Calculated properties

| formula | space group | case | theory | remark | result |
|---|---|---|---|---|---|
| wurtzite AlN | P63mc | Ca on Al's site next to a vacancy of Al, net spin 1 μB at charge -1 and 2 μB at charge -2, in a metastable form at charge -2 | HISS | the pair isn't bound at some charges; such barriers missed their lab check, and real ones can be far lower | electron capture barrier Eb (classical, CCD, initial charge state q = -1) 0.07 eV; Marcus barrier for electron capture in charge state -1 0.06 eV; hole capture barrier from Marcus theory (initial charge state -2) 2.14 eV |
| nitrogen vacancy (V_N) in the vicinity of the Al2SiO5/GaN(0001) interface | - | 3.5 Å into the GaN from interface 2, the N face, (000-1), of GaN against Al2SiO5, at a site bonded to 4 Ga | TASK | one site in one model; a metastable level in HSE06; the same calculation in HSE06 missed its lab check | (+1/0) charge transition level above the VBM of GaN 2.94 eV; (0/-1) charge transition level above the VBM of GaN 2.64 eV |
| gaseous SnMe(SiH3) | - | name: methyl(silyl)tin | binary-encounter-Bethe (BEB) theory on G0W0 levels//ωB97X-D3(BJ) | not checked against measurements | k_ion (Maxwellian electrons, kBT = 2 eV) 9.7e-16 m³/s; k_ion (Maxwellian electrons, kBT = 3 eV) 5.8e-15 m³/s; k_ion (Maxwellian electrons, kBT = 5 eV) 2.9e-14 m³/s; k_ion (Maxwellian electrons, kBT = 10 eV) 1.2e-13 m³/s |
| pristine Ta(110) slab | - | band of the bend of CH bonded to two C and two Ta (mixed with the C-C stretch of CH bonded to two C and two Ta; the 6th highest in wavenumber of 9 such; 3 modes per cell) at the reacting site after the step RuCp2 → Ru(C5H5)* + C5H5*, 1.2 nm² cell | r2SCAN+rVV10 | such values missed their lab check in r2SCAN+rVV10; the product may have lower forms | mean harmonic wavenumber weighted by IR intensity 879 cm-1; harmonic frequency ω of the deuterated analog (D for H) 727 cm-1 |
| elementary step N2O* → N2* + O* on Ru(0001) precovered with 1.9 cyclopentadienyl groups per nm² | - | 1.59 nm² cell | rev-vdW-DF2 | - | r(N···O) of the scissile bond in the transition structure 1.68 Å; modulus of the imaginary harmonic frequency of the transition structure on a rigid slab 431 cm-1; net Bader charge of the adsorbate at the transition state -1.31 e; zero-point energy contribution to the forward activation barrier -0.03 eV |
| wet-etch cleavage of the Si-C bond of SiF3-CH2Cl by HF in water (cluster stand-in for an as-deposited or plasma-exposed low-k film) | - | 3 further explicit waters, etchant at 1 mol/L, associative path | LC-ωPBE-D3(BJ)/SMD//B3LYP-D4 | this method missed its lab check | largest free energy barrier at 25 °C measured from the reactants or any preceding minimum 133.5 kJ/mol; base-10 logarithm of the per-bond Eyring rate in s⁻¹ at 25 °C and an etchant concentration of 1 mol L⁻¹ -10.6 |
| H interstitial defect near the SiO2–GaN(1-100) interface | - | 5.3 Å into the GaN from interface 1, bonded to 1 N at charge +1, bonded to 3 Ga at charge -1, Fermi level at the VBM of GaN, against H2 molecules | HISS | one site in one model; not checked against measurements | E^f (q = 0) 3.12 eV; E^f (q = -1) 5.45 eV |
| gas-phase ligand exchange MoO2(acac)2 + SiH3N(CH3)2 → MoO2(N(CH3)2)(acac) + SiH3OC(CH3)(CHC(CH3)(O)) | - | acac: acetylacetonate | ωB97X-D3(BJ) | - | ΔSr(T = 298 K, P = 1 bar) 13.5 J/(mol K); zero-point energy correction to the reaction enthalpy 1.7 kJ/mol |
| In2O3 (amorphous) | - | O atom (bonded to 3 In; 3.07 Å from the defect) at interstitial H (charge +1; as a hydroxyl; nearest metals In at 2.6 Å, In at 2.7 Å, In at 2.7 Å, In at 2.9 Å and In at 2.9 Å) | r2SCAN meta-GGA | such values missed their lab check; a learned potential made the glass | ¹⁷O C_Q 5.52 MHz; quadrupole asymmetry parameter η 0.04 |
| β-Si3N4 | P63/m | interstitial Mg, charge +2 | HSE06 (partly with r2SCAN force constants) + T-matrix | not checked against measurements; the defect's scattering is probably a little low; a charged defect's resonance can depend on the cell's size; this method makes the pure crystal's conductivity far too high; rough, as an atom is too loosely held to be harmonic | lowest resonance frequency in phonon scattering from the phase shifts, including broad resonances 3.0 THz |
| an O vacancy with added 2 H near the interface of amorphous Al2O3 on ZnO(11-20) | - | 0.5 Å into the amorphous Al2O3 from interface 1 | HSE06 hybrid DFT | one site in one model; the passivant doesn't stay bonded at the defect; this method missed its lab check | (+4/+2) charge transition level above the VBM of ZnO 1.10 eV |
| amorphous In-Ga-Zn-O (In:Ga:Zn = 1:4:1) | - | Ga atom (bonded to 4 O at 1.81 to 1.94 Å), defect-free, quenched sample 4 | LAK on r2SCAN geometries | such values missed their lab check; a learned potential made the glass | ⁷¹Ga NMR quadrupolar coupling parameter C_Q 19.4 MHz |
| amorphous SiO2 (OSiMe3: 2.1 nm⁻², OH: 2.1 nm⁻²) | - | Mo atom (bonded to 6 F, and to O of the surface) of intact adsorbed MoF6, coverage 0.69 per nm² | r2SCAN+rVV10 | one small patch, and a learned potential made the glass; the surface is metastable, as it has a lower form; at best metastable, as a reacted form is lower | distance from Mo to its nearest bonded F neighbour 1.84 Å; longest Mo-F bond distance 1.90 Å; Mo–O(surf) bond length 2.20 Å; vertical distance above the highest heavy atom of the adsorbate-free surface -2.2 Å |
| HNMe2 adsorbed on bare tetragonal W2N(001), of the β-Mo2N type | - | coverage 0.68 per nm², intact | vdW-DF2 | the same calculation in r2SCAN+rVV10 missed its lab check; the surface is metastable, as it has a lower form | adsorption energy (negative if bound) -1.43 eV |
| amorphous-phase ZrF4 | - | reaction Zr* + F* + HBr(g) → ZrBr* + HF(g) at a top Zr atom (originally bonded to 6 F), 1.39 nm² cell | rev-vdW-DF2//r2SCAN+rVV10 | not checked against measurements; one site of one small amorphous model | ΔE_rxn for the ligand-uptake step 0.28 eV |
| pristine α-Al2O3(0001) | - | surface O atom (bonded to 3 Al, and to Ti of the adsorbate; 0.1 Å below the adsorbate-free surface's top heavy atom; O-Al 1.83 to 2.07 Å, O-adsorbate Ti 1.97 Å; one of 2 alike) beside intact adsorbed TiBr4, coverage 0.73 per nm² | r2SCAN ΔSCF on r2SCAN+rVV10 geometries | its lab check passed, but had no case like this; partly dissociated, with a bond stretched by over 18% | BE(O 1s) relative to E_vac of the surface prior to adsorption (single-line experimental calibration) 536.32 eV; O 1s BE shift from the substrate signal 0.98 eV; O 1s BE shift from the substrate line (initial-state part only) 1.43 eV; core-hole screening contribution to the O 1s BE shift relative to the substrate signal -0.45 eV |
| 4H-carborundum | - | Si antisite on the C site adjacent to Cl on the C site (Si_{C}–Cl_{C}), 4H polytype, charge +2, spin 1/2, on the hexagonal site of C and the quasi-cubic site of C, about Cs symmetry, nucleus: Si with 3 C at 1.84 Å, 1 Cl at 2.54 Å and 3 Si at 2.62 to 2.64 Å, with the most spin | r2SCAN on HSE06 geometries | the isotropic part lacks core polarization | ²⁹Si isotropic hf coupling (Axx + Ayy + Azz)/3 -166 MHz; A_dip(²⁹Si) (A∥ = A_iso + 2A_dip) -47.2 MHz |
| gaseous Pt(PF3)4 | - | name: tetrakis(trifluorophosphine)platinum | G0W0@ωB97X-D3(BJ)//ωB97X-D3(BJ) | not checked against measurements | binding energy of occupied level 13 counted down from the HOMO, degenerate levels counted once 38.5 eV; binding energy of occupied level 14 counted down from the HOMO, degenerate levels counted once 40.0 eV |
| gaseous GaMe2(NEtMe) | - | name: (ethylmethylamido)dimethylgallium | binary-encounter-Bethe (BEB) theory on G0W0 levels//ωB97X-D3(BJ) | this method missed its lab check | peak electron-impact TICS 21.4 Å² |
| Ru(EtCp)2 adsorbed on bare monoclinic HfO2(001) | - | coverage 0.95 per nm², intact | r2SCAN+rVV10 | not checked against measurements; partly dissociated, with a bond stretched by over 18%; the surface is metastable, as it has a lower form; a bond of the surface opens | adsorption energy (negative if bound) -1.38 eV |
| aqueous conversion of [Hg(C3H4N2)2(H2O)2]²⁺ (distorted seesaw, singlet, ligand bound by 2 ring N, protonated at ring N ×2) to [Hg(C3H4N2)2]²⁺ (linear, singlet, ligand bound by 2 ring N, protonated at ring N ×2) | - | balanced by liquid water; ligand, in any protonation state: pyrazole | ωB97M-V/SMD//B3LYP-D4 with no outer waters | not checked against measurements | standard Gibbs energy difference (products − reactants) at 25 °C 10.1 kJ/mol |
| monoclinic zirconium oxide | - | Rh on the Zr site (Rh_{Zr}), charge -3 | r2SCAN meta-GGA | - | Bader charge on a single O atom at 3.1 Å from the defect centre, the higher of 2 distinct values there -1.23 e; mean Bader charge on 2 O atoms at 3.2 Å from the defect centre -1.31 e; atoms-in-molecules (AIM) charge of one zirconium atom 3.5 Å from the defect's center 2.65 e; mean Bader charge on 2 Zr atoms at 3.6 Å from the defect centre 2.65 e; atoms-in-molecules (AIM) charge of one oxygen atom 3.6 Å from the defect's center -1.36 e; atoms-in-molecules (AIM) charge of one zirconium atom 3.8 Å from the defect's center 2.62 e |
| B3 aluminum monophosphide | - | interstitial H atom (H_{i}), charge -1, no free-carrier scattering | HSE06 (partly with r2SCAN force constants) + T-matrix and Boltzmann transport | the same calculation in r2SCAN missed its lab check on dopants that give free carriers; the defect's scattering is probably a little low; rough, as an atom is too loosely held to be harmonic | phonon thermal conductivity at 300 K and a defect density of 1 × 10¹⁷ cm⁻³ 105 W m-1 K-1; lattice thermal conductivity (LTC) with 1 × 10^18 defects/cm^3 at T = 300 K 100 W m-1 K-1; lattice thermal conductivity at 300 K for a defect concentration of 1 × 10¹⁹ cm⁻³ 82.4 W m-1 K-1; κ_latt(300 K) at a defect concentration of 1×10²⁰ cm⁻³ 45.2 W m-1 K-1; lattice thermal conductivity (LTC) with 1 × 10^21 defects/cm^3 at T = 300 K 15.2 W m-1 K-1 |
| the reaction ZrHCl3* + H* → ZrCl3* + H2* on Al-terminated D023-ZrAl3(110) | - | - | r2SCAN+rVV10//rev-vdW-DF2 | the same calculation in rev-vdW-DF2 missed its lab check; a stray imaginary mode, so a lower structure may lie near; no saddle was found on the path | E_max(proposed path) − ΣE(separately adsorbed reactants) 1.22 eV |